Calculations on a B–vacancy defect pair (B$_{\mathrm{Ga}}$–Vac$_{\mathrm{Ga}}$) in gallium arsenide (GaAs) (charge -1, spin 1, about Cs symmetry, nucleus: As with 4 Ga at 2.45 to 2.48 Å, 7.9 Å from the atom with the most spin, mean of 2 alike) with PBEsol on HSE06 geometries yield a quadrupole coupling eQVzz/h of ⁷⁵As of 10.1 MHz and a net spin on the atom (in its Voronoi cell) of 0.041 electrons.